formula	case	theory	remark	¹⁷O quadrupolar coupling constant C_Q [MHz]	asymmetry parameter η of the electric field gradient tensor
non-crystalline InGaZnO4 formed by cooling at 270 kelvin per picosecond	O atom (bonded to 1 In, 2 Ga and 1 Zn at 1.90 to 2.27 Å), sample 7, generated by quenching, no defect introduced	DFT (r2SCAN)	such values missed their lab check; a learned potential made the glass; the sign means little, as η is near 1	-2.14	0.91